Computed values

compound	space group	system	functional	remark	result
am-Al₂O₃ with a surface OH concentration of 7.2 per nm²	-	C atom (in C16H41N4Ta; bonded to 2 H, N and C; one of 6 alike) of reacted Ta(NtBu)(NEt2)3 (turned into C16H41N4Ta (with H2 from the slab, on O)), adsorbate coverage of 0.45 per nm²	r²SCAN on r²SCAN+rVV10 geometries	one small patch, and a learned potential made the glass; the surface is metastable, as it has a lower form; other products may be lower	ground-state q_Bader(C) 0.32 e; q_Bader(C) with the core hole (hole charge included) -0.76 e; number of electrons gained by the adsorbate on core-hole formation from Bader analysis, which overestimates the charge transfer 0.08; highest minus lowest initial-state C 1s core-level shift (CLS) among like atoms 0.54 eV
amorphous In-Zn mixed oxide with a molar In-to-Zn ratio of 1:5	-	O atom (bonded to 4 Zn; 3.77 Å from the defect) at interstitial H (charge +1; as a hydroxyl; nearest metals Zn at 2.4 Å, Zn at 2.5 Å, Zn at 2.5 Å, Zn at 2.6 Å and In at 2.7 Å)	r²SCAN	not checked against measurements; a learned potential made the glass; without the cell's charged background, about 0.2 eV higher per unit of positive charge; with the core hole its sign may differ	initial-state oxygen 1s core-electron binding energy minus its mean value in the film without defects 0.32 eV; initial-state ΔBE(O 1s) vs. the same atom without the defect -0.10 eV
substitutional Zr at a lattice site 4.5 Å below the stepped Rh(211) surface	-	-	r²SCAN+rVV10 on rescaled rev-vdW-DF2 geometries	the same calculation in rev-vdW-DF2 missed its lab check on pure metals; the slab may have a lower magnetic state	E_sub (Zr replacing Rh, solid Zr and Rh as references) -2.04 eV
wurtzite gallium(III) nitride	-	scandium–manganese complex (Sc_{Ga}–Mn_{Ga}), charge +2, spin 1, about Cs symmetry, nucleus: Ga with 4 N at 1.92 to 2.08 Å, 3.19 Å from the atom with the most spin	r²SCAN on HSE06 geometries	-	⁶⁹Ga nuclear quadrupole coupling eQV_zz/h 34.5 MHz; Voronoi atomic spin population ρ 0.009 electrons
β-Ga2O3	C2/m	Sn on Ga's site next to a vacancy of O, on the Ga site with 6 O neighbours at a mean 2.00 Å and the O site with 4 Ga neighbours at a mean 2.01 Å, net spin 1 μB at charge +2 and 0 μB at charge +1, in a metastable form at charge +2 and +1	DD-r²SCAN	one charge is never the lowest (negative U); the pair isn't bound at some charges; such barriers missed their lab check, and real ones can be far lower	ΔE_b for e⁻ capture (Marcus), initial charge state +2 0.17 eV
MgO	Fm-3m	B on Mg's site next to Na on Mg's site, charge +1, spin 1/2, about C1 symmetry, nucleus: Na with 6 O at 2.20 to 2.28 Å, part of the defect, 2.27 Å from the atom with the most spin	HSE	-	C_Q(²³Na) -2.90 MHz; quadrupolar asymmetry parameter η_Q 0.24; Voronoi atomic spin population ρ 0.003 electrons; p-orbital spin population in the atom's PAW sphere 0.001 electrons
Ta₅N₆	P6₃/mcm, No. 193	O at a vacancy trap on the N sublattice, O adjacent to 5 Ta and 1 N	r²SCAN	not checked against measurements; the real crystal is probably full of vacancies, unlike this ideal one	E_b of interstitial O to the vacancy (no ZPE, E_b > 0 for attraction) 4.47 eV; vacancy trapping energy of interstitial oxygen with zero-point correction (positive when trapping is favorable) 4.51 eV
amorphous In-Zn oxide (In:Zn = 1:2)	-	Zn atom (bonded to 5 O; 3.68 Å from the defect) at an O vacancy with one H 2.9 Å away (charge -1; as H on metal; the missing O was bonded to 1 In and 3 Zn; the metals nearest to the vacant site are Zn at 1.5 Å, Zn at 1.6 Å, Zn at 1.9 Å, In at 2.7 Å and In at 2.9 Å)	r²SCAN	not checked against measurements; a learned potential made the glass; metals trap two of the electrons, and in HSE06 such forms are almost never as stable as charge +1; without the cell's charged background, about 0.2 eV higher per unit of positive charge; with the core hole its sign may differ	initial-state zinc 1s core-electron binding energy minus its mean value in the film without defects -0.16 eV; initial-state ΔBE(Zn 1s) vs. the same atom without the defect 0.15 eV
CoCl₂ + N₂O → CoOCl₂ + N₂ (O transfer, gas phase)	-	-	transition-state theory with Eckart tunneling on ωB97M-V//ωB97X-D3(BJ)	this method missed its lab check on rates; a far lower saddle may exist	log10 P_rxn (per collision, T = 100 °C, high-pressure limit) -23.1; log10 P_rxn (per collision, T = 200 °C, high-pressure limit) -18.7; log10 P_rxn (per collision, T = 300 °C, high-pressure limit) -15.8; log10 P_rxn (per collision, T = 400 °C, high-pressure limit) -13.8
substitutional Ir at the Nb site 0.7 Å below the Si-terminated NbSi₂(101̄2) surface	-	-	RPBE on rescaled rev-vdW-DF2 geometries	the same calculation in rev-vdW-DF2 missed its lab check on pure metals	E_sub (Ir replacing Nb, solid Ir and Nb as references) -0.25 eV; segregation energy E_seg with respect to the same type of site at a depth of 4.1 Å (negative if this site is favoured) -1.21 eV
zinc-blende ZnSe	F4̄3m, No. 216	substitutional boron impurity at the selenium site, charge state -1, 2 unpaired electrons, free-carrier scattering neglected, defect concentration 1 × 10²⁰ cm⁻³	r²SCAN + T-matrix and Boltzmann transport	this method missed its lab check on dopants that give free carriers; the defect's scattering is probably a little low; leaves out scattering by the defect's spin or reorientation	lattice thermal conductivity reduction at 300 K 22 %; excess thermal resistivity at 300 K 16 m K/kW
HfO₂ (hafnium dioxide)	Pca2₁, No. 29	substitutional tungsten impurity at the hafnium site, total spin moment of 2 μB in the 0 charge state and 3 μB in the -1 charge state	r²SCAN	such energies were too low in their lab check	vertical optical transition energy for electron ionization at q = -1 2.23 eV; E_em for hole capture at q = -1 (vertical, if radiative) 2.71 eV
(0001)-cut slab of B4 (wurtzite, P63mc) ZnO with 6 cationic layers and vacuum on both sides	-	(2×2) surface cell of 36 Å², Cl⁻ added to the positive face and H⁺ to the negative face, 1 of each	r²SCAN+rVV10	not checked against measurements; unsure, as the film's gap is nearly or fully closed in r2SCAN+rVV10; sensitive to the arrangement of H	ΔE_vac (P+ surface minus P− surface) -1.85 eV
zinc-blende InAs	F-43m	Mo on In's site, charge +1, 2 unpaired electrons, no free-carrier scattering	r²SCAN + T-matrix and Boltzmann transport	this method missed its lab check on dopants that give free carriers; the defect's scattering is probably a little low; leaves out scattering by the defect's spin or reorientation; the host's gap nearly or wholly closes in this functional	concentration of defects at which the phonon thermal conductivity at 300 K falls by 10% 3.1e+19 cm^-3; concentration of defects at which the phonon thermal conductivity at 300 K falls by 50% 5.4e+20 cm^-3
Pca2_1 Hf₀.₅Zr₀.₅O₂(111) ferroelectric capacitor with Rh(111) electrodes under short-circuit boundary conditions	-	6 cation planes thick, ordered alloy, fcc Rh strained to fit the film, abrupt single-domain model, polarization counted from cubic fluorite, with 1/2 O removed and 1/2 N added for each outermost cation at its top interface, polarized toward the top interface	RPBE on r²SCAN+rVV10 geometries	not checked against measurements	out-of-plane internal field E_int in the film (positive if parallel to the polarization) -1.7 MV/cm
cyclo[CH(SiI)CHCHCHCH] in the adsorbed state on the (210) facet of HfSi terminated by silicon (Miller indices for b < c < a)	-	-	rev-vdW-DF2	this method missed its lab check; some starts fell apart, so it may be short-lived	formation energy relative to HI(g), SiH₄(g), CH₄(g) and H₂(g) 3.17 eV
amorphous Ga-Zn mixed oxide with a molar Ga-to-Zn ratio of 1:2	-	O atom (of a hydroxyl; neighbours Ga at 1.88 Å (which has 4 O), Zn at 1.96 Å (4 O); H at 0.993 Å; 0.99 Å from the defect) at interstitial H (charge +1; as a hydroxyl; nearest metals Zn at 2.4 Å, Ga at 2.4 Å, Zn at 2.5 Å, Zn at 2.7 Å and Ga at 2.9 Å)	r²SCAN	such values missed their lab check; a learned potential made the glass	¹⁷O quadrupolar coupling constant C_Q 5.96 MHz; η_Q 0.66
tetragonal strontium titanium oxide	-	substitutional cobalt impurity at the titanium site, charge -1, spin 2, about C1 symmetry, nucleus: Ti with 6 O at 1.84 to 2.04 Å, 3.87 Å from the atom with the most spin, mean of 3 alike	r²SCAN on HSE06 geometries	not checked against measurements; the ground state is unsure; some of the distortion may be the host's own	quadrupole coupling constant eQV_zz/h for titanium-47 -10.4 MHz
amorphous phase of In-Ga-Zn-O with 3:1:2 cation stoichiometry	-	H atom (neighbours Ga at 1.65 Å (which has 4 O), In at 2.38 Å (3 O); nearest O at 2.71 and 2.73 Å) at an O vacancy holding one H (charge 0; as H on metal; the missing O was bonded to 2 In and 1 Ga; nearest metals Ga at 1.8 Å, In at 2.4 Å, In at 2.5 Å, Ga at 3.1 Å and Zn at 3.2 Å)	r²SCAN	not checked against measurements; a learned potential made the glass; it may ionize in a larger cell; this form is never the stable one in HSE06	¹H isotropic hyperfine coupling constant 104 MHz; ¹H A-tensor principal value (smallest by absolute value) 99.0 MHz; intermediate-magnitude principal value of the ¹H hyperfine tensor 101 MHz; principal ¹H hyperfine coupling constant of greatest magnitude 113 MHz
interface diffusion of P along the Ir(111)‖3C-SiC(111) coincidence interface (Si-terminated 3C-SiC)	-	periodic interface cell with 4:3 surface cells, 30° between the lattices, SiC strain 1.9% × 1.9%	GGA-PBEsol	the same calculation in r2SCAN missed its lab check; an idealized interface	solute segregation energy from the preferred site in bulk iridium (negative for binding) -1.15 eV
Si at an Ta site in a-Ni₅₀Ta₅₀	-	average over sites	RPBE on r²SCAN geometries	not checked against measurements; a learned potential made the glass; only 2 sites gave a value; sites were chosen for an easy hop of the host's atom	energy barrier for hopping into an adjacent Ta vacancy 0.54 eV
monolayer AlSe (GaSe type) on monolayer SnS₂, parallel-stacked, AbC AbbA	-	atomic planes listed from the bottom, A/B/C for anions, layers strained to share one in-plane unit cell	r²SCAN+rVV10	not checked against measurements	E_VBM relative to the top-surface vacuum level, at k = Γ + 0.31(K − Γ) -6.055 eV; projected weight of the highest-energy valence band state on layer 1 from the bottom 7 %; projected weight of the highest-energy valence band state on layer 2 from the bottom 93 %; CBM energy at the M point referenced to the top-surface vacuum level -5.149 eV; layer 1 contribution to the CBM (layers counted from the bottom) 98 %; layer 2 contribution to the CBM (layers counted from the bottom) 2 %
rhombohedral bismuth(III) telluride	R3̄m, No. 166	substitutional nickel impurity at the bismuth site, chemical potentials referenced to the elemental phases	rev-vdW-DF2 with HSE06 band edges	not checked against measurements	formation energy with the Fermi level at midgap 1.50 eV; q minimizing the formation energy E_f(q) at E_F = E_g/2 above the VBM -1 e
monoclinic ZrO2	P21/c	C on O's site next to Sr on Zr's site, charge +2, at a 3-fold site of O, C1 symmetry	PBEsol at r²SCAN's lattice	the structure may be metastable in r2SCAN	average C–O bond length over 2 bonds to the defect C 1.315 angstrom